tetragonal (P42/nmc) ZrO2 with Ga on 3.12% of the cation sites and Ta on 3.12% of the cation sites, stress-free, one quasi-random Zr30GaTaO64 cell / PBEsol (remark: the same calculation in r2SCAN+rVV10 missed its lab check; linear only in small fields) / mean static k value at fixed strain 56.8 / lowest principal static dielectric constant at constant strain 19.9 / intermediate principal clamped static permittivity ε^S 72.4 / highest principal static k value at fixed strain 78.2
perovskite LaScO3, (001) film at 0% biaxial strain, space group Pnma, pseudocubic axes a ≤ b, single domain at 0 K and fixed strain / LDA (remark: not checked against measurements) / avg. static dielectric constant κ 29.9 / total (electronic + ionic) out-of-plane dielectric constant 29.4 / a-axis static dielectric constant 29.2 / b-axis static dielectric constant 31.2 / static relative permittivity along the c axis 29.4
tetragonal (P42/nmc) HfO2 with Al on 6.25% of the cation sites, Si on 3.12% of the cation sites and compensating vacancies on 1.56% of the O sites, stress-free, one quasi-random Hf29Al2SiO63 cell / r2SCAN (remark: the same calculation in r2SCAN+rVV10 missed its lab check; the tetragonal cell is distorted, and is tetragonal only on average) / mean static k value at fixed strain 29.4 / lowest principal static dielectric constant at constant strain 18.9 / intermediate principal clamped static permittivity ε^S 32.5 / highest principal static k value at fixed strain 36.9
HfO$_2$ in the polar orthorhombic Pca2_1 structure with La replacing 6.25% and Y replacing 6.25% of the cations, charge-balanced by vacancies on 3.12% of the O sites, fully relaxed, single Hf$_{28}$La$_2$Y$_2$O$_{62}$ SQS / HSE06 / mean static k value at fixed strain 23.1 / clamped static relative permittivity along a (long axis) 19.6 / ε$_{22}$^S (static) 23.2 / polar-axis (c) static dielectric constant, strain-clamped 26.6
Ca-doped monoclinic ZrO$_2$ (P21/c) with Ca on 3.12% of cation sites and charge-compensating vacancies on 1.56% of O sites, coherent with the (001) plane of the polar phase at +3% biaxial strain, in its own most stable orientation, one SQS supercell (Zr$_{31}$CaO$_{63}$) / r2SCAN+rVV10 (remark: not checked against measurements) / mean static k value at fixed strain 19.9 / ε$_r$,⊥ (static, clamped), long axis and twofold axis in the film's plane 21.7 / ε$_∞$ (mean) 4.79 / lowest principal static dielectric constant at constant strain 16.9 / intermediate principal clamped static permittivity ε^S 21.0 / highest principal static k value at fixed strain 21.8
Mg-doped monoclinic Hf$_{0.5}$Zr$_{0.5}$O$_2$ (P21/c) with Mg on 3.12% of cation sites and charge-compensating vacancies on 1.56% of O sites, coherent with the (001) plane of the polar phase at -3% biaxial strain, in its own most stable orientation, one SQS supercell (Zr$_{16}$Hf$_{15}$MgO$_{63}$) / LDA (remark: not checked against measurements) / mean static k value at fixed strain 17.1 / static κ normal to the film at fixed strain, long axis out-of-plane, 2-fold axis in-plane 14.8 / ε$_∞$ (mean) 5.12 / lowest principal static dielectric constant at constant strain 14.6 / intermediate principal clamped static permittivity ε^S 17.8 / highest principal static k value at fixed strain 19.0
yttrium and tantalum co-doped Hf$_{0.5}$Zr$_{0.5}$O$_2$, monoclinic P21/c polymorph, 6.25% and 6.25% of cation sites respectively, coherent with the (001) plane of the polar phase at -2% biaxial strain, in its own most stable orientation, one SQS supercell (Hf$_{14}$Zr$_{14}$Y$_2$Ta$_2$O$_{64}$) / r2SCAN+rVV10 (remark: not checked against measurements) / mean static k value at fixed strain 18.0 / static κ normal to the film at fixed strain, long axis out-of-plane, 2-fold axis in-plane 15.4 / ε$_∞$ (mean) 4.78 / lowest principal static dielectric constant at constant strain 15.0 / intermediate principal clamped static permittivity ε^S 19.1 / highest principal static k value at fixed strain 19.9
tetragonal (P42/nmc) Hf0.5Zr0.5O2 with La on 12.5% of the cation sites, Ce on 6.25% of the cation sites and compensating vacancies on 3.12% of the O sites, stress-free, one quasi-random Hf13Zr13La4Ce2O62 cell / LDA (remark: the same calculation in r2SCAN+rVV10 missed its lab check; the tetragonal cell is distorted, and is tetragonal only on average) / mean static k value at fixed strain 29.1 / lowest principal static dielectric constant at constant strain 26.9 / intermediate principal clamped static permittivity ε^S 28.4 / highest principal static k value at fixed strain 32.0
HfO$_2$ in the tetragonal P42/nmc structure with Lu replacing 6.25% of the cations, charge-balanced by vacancies on 1.56% of the O sites, fully relaxed, single Hf$_{30}$Lu$_2$O$_{63}$ SQS / PBEsol (remark: the same calculation in r2SCAN+rVV10 missed its lab check; functionals disagree widely) / mean static k value at fixed strain 60.1 / lowest principal static dielectric constant at constant strain 20.7 / intermediate principal clamped static permittivity ε^S 75.9 / highest principal static k value at fixed strain 83.6
Sr-substituted polar orthorhombic Hf$_{0.5}$Zr$_{0.5}$O$_2$ with Sr on 3.12% of cation sites and 1.56% of the O sites vacant to compensate it, (111) thin film under -3% biaxial strain, one quasirandom Zr$_{16}$Hf$_{15}$SrO$_{63}$ supercell / r2SCAN+rVV10 (remark: not checked against measurements) / mean static k value at fixed strain 22.3 / film k value (static, out-of-plane, fixed strain) 24.1 / ε$_∞$ (mean) 4.87 / clamped static relative permittivity along a (long axis) 18.9 / ε$_{22}$^S (static) 22.2 / polar-axis (c) static dielectric constant, strain-clamped 25.7
m-phase HfO$_2$ (P21/c) with a silicon content of 6.25% of all cations, coherent with the (111) plane of the polar phase at -3% biaxial strain, in its own most stable orientation, one SQS supercell (Hf$_{30}$Si$_2$O$_{64}$) / PBEsol (remark: not checked against measurements; the monoclinic phase is strongly distorted) / mean static k value at fixed strain 20.3 / static relative permittivity perpendicular to the film, strain fixed, long axis ~55° and twofold axis ~55° from the normal, normal in its acute angle 19.2 / ε$_∞$ (mean) 4.88 / lowest principal static dielectric constant at constant strain 15.4 / intermediate principal clamped static permittivity ε^S 19.9 / highest principal static k value at fixed strain 25.5
Mg-substituted polar orthorhombic Hf$_{0.5}$Zr$_{0.5}$O$_2$ with Mg on 6.25% of cation sites and 3.12% of the O sites vacant to compensate it, (001) thin film under -2% biaxial strain, one quasirandom Hf$_{15}$Zr$_{15}$Mg$_2$O$_{62}$ supercell / r2SCAN+rVV10 (remark: not checked against measurements) / mean static k value at fixed strain 23.3 / film k value (static, out-of-plane, fixed strain) 28.6 / ε$_∞$ (mean) 4.77 / clamped static relative permittivity along a (long axis) 19.0 / ε$_{22}$^S (static) 22.3 / polar-axis (c) static dielectric constant, strain-clamped 28.6
Y-substituted polar orthorhombic ZrO$_2$ with Y on 6.25% of cation sites and 1.56% of the O sites vacant to compensate it, (001) thin film under +1% biaxial strain, one quasirandom Zr$_{30}$Y$_2$O$_{63}$ supercell / PBEsol (remark: not checked against measurements) / mean static k value at fixed strain 27.6 / film k value (static, out-of-plane, fixed strain) 29.5 / ε$_∞$ (mean) 5.41 / clamped static relative permittivity along a (long axis) 23.1 / ε$_{22}$^S (static) 30.1 / polar-axis (c) static dielectric constant, strain-clamped 29.5
ZrO$_2$:(Gd,Ta) in the polar Pca2₁ phase, on 3.12% and 3.12% of cation sites respectively, fully relaxed, single Zr$_{30}$GdTaO$_{64}$ SQS / PBEsol / mean static k value at fixed strain 26.7 / clamped static relative permittivity along a (long axis) 22.9 / ε$_{22}$^S (static) 29.4 / polar-axis (c) static dielectric constant, strain-clamped 27.7
polar orthorhombic (Pca21) ZrO2 with Fe on 6.25% of the cation sites and compensating vacancies on 1.56% of the O sites, stress-free, one quasi-random Zr30Fe2O63 cell / LDA / mean static k value at fixed strain 26.6 / clamped static relative permittivity along a (long axis) 22.2 / ε$_{22}$^S (static) 27.7 / polar-axis (c) static dielectric constant, strain-clamped 30.0
O-deficient orthorhombic Pca2_1 HfO$_2$ with uncompensated vacancies on 1.56% of the O sites, (001) film, biaxial misfit strain +2%, Hf$_{32}$O$_{63}$ computational cell / r2SCAN (remark: not checked against measurements) / mean static k value at fixed strain 24.2 / film k value (static, out-of-plane, fixed strain) 24.3 / ε$_∞$ (mean) 4.86 / clamped static relative permittivity along a (long axis) 20.6 / ε$_{22}$^S (static) 27.7 / polar-axis (c) static dielectric constant, strain-clamped 24.3
polar orthorhombic (Pca21) Hf0.5Zr0.5O2 with Yb on 18.8% of the cation sites and compensating vacancies on 4.69% of the O sites, stress-free, one quasi-random Hf13Zr13Yb6O61 cell / LDA (remark: the polar phase is strongly distorted) / mean static k value at fixed strain 26.8 / clamped static relative permittivity along a (long axis) 21.3 / ε$_{22}$^S (static) 25.1 / polar-axis (c) static dielectric constant, strain-clamped 34.0
Be-doped rock-salt MgO (2 Be replacing Mg in 16 formula units), one quasi-random cell, (111) film at -2% biaxial strain, space group P1, pseudocubic axes a ≤ b ≤ c, single domain at 0 K and fixed strain / r2SCAN+rVV10 with PBEsol's Born charges and ε∞ (remark: this method missed its lab check; r2SCAN+rVV10 misses the rise in permittivity seen in real (Be,Mg)O films) / avg. static dielectric constant κ 9.49 / total (electronic + ionic) out-of-plane dielectric constant 9.21 / a-axis static dielectric constant 9.17 / b-axis static dielectric constant 9.32 / static relative permittivity along the c axis 9.97
polar orthorhombic (Pca21) HfO2 with Ba on 3.12% of the cation sites and Nb on 6.25% of the cation sites, stress-free, one quasi-random Hf29Nb2BaO64 cell / PBEsol / mean static k value at fixed strain 24.6 / clamped static relative permittivity along a (long axis) 22.0 / ε$_{22}$^S (static) 27.7 / polar-axis (c) static dielectric constant, strain-clamped 24.1
P21/c HfO$_2$, film constrained in plane to the (111) net of the polar phase, biaxially strained by -2%, in its own energetically favored orientation / LDA (remark: not checked against measurements; the monoclinic phase is strongly distorted) / mean static k value at fixed strain 19.6 / static relative permittivity perpendicular to the film, strain fixed, long axis ~55° and twofold axis ~55° from the normal, normal in its acute angle 19.1 / ε$_∞$ (mean) 4.97 / lowest principal static dielectric constant at constant strain 14.8 / intermediate principal clamped static permittivity ε^S 19.2 / highest principal static k value at fixed strain 24.9
Pb-doped monoclinic HfO$_2$ (P21/c) with Pb on 6.25% of cation sites and charge-compensating vacancies on 3.12% of O sites, fully relaxed, single Hf$_{30}$Pb$_2$O$_{62}$ SQS / HSE06 / mean static k value at fixed strain 18.3 / lowest principal static dielectric constant at constant strain 16.0 / intermediate principal clamped static permittivity ε^S 18.7 / highest principal static k value at fixed strain 20.1
m-phase ZrO$_2$ (P21/c) with a cerium content of 12.5% of all cations, fully relaxed, single Zr$_{28}$Ce$_4$O$_{64}$ SQS / PBEsol / mean static k value at fixed strain 22.3 / lowest principal static dielectric constant at constant strain 19.0 / intermediate principal clamped static permittivity ε^S 22.8 / highest principal static k value at fixed strain 25.0
Lu-substituted polar orthorhombic ZrO$_2$ with Lu on 6.25% of cation sites and 1.56% of the O sites vacant to compensate it, (111) thin film under -2% biaxial strain, one quasirandom Zr$_{30}$Lu$_2$O$_{63}$ supercell / r2SCAN (remark: not checked against measurements) / mean static k value at fixed strain 24.5 / film k value (static, out-of-plane, fixed strain) 25.1 / ε$_∞$ (mean) 4.96 / clamped static relative permittivity along a (long axis) 20.5 / ε$_{22}$^S (static) 25.3 / polar-axis (c) static dielectric constant, strain-clamped 27.8
rutile TiO$_2$/SiO$_2$ (001) superlattice, 3 and 3 cation planes in turn, stress-free, space group Amm2, the ideal rutile cell's axes a ≤ b, single domain at 0 K and fixed strain / PBEsol (remark: the same calculation in r2SCAN+rVV10 missed its lab check; the cell is polar, so this may be a frozen ferroelectric's response; undoped rutile TiO2 comes out much too soft) / avg. static dielectric constant κ 35.1 / ε$_⊥$(ω = 0) normal to the layers 22.6 / a-axis static dielectric constant 41.4 / b-axis static dielectric constant 41.4 / static relative permittivity along the c axis 22.6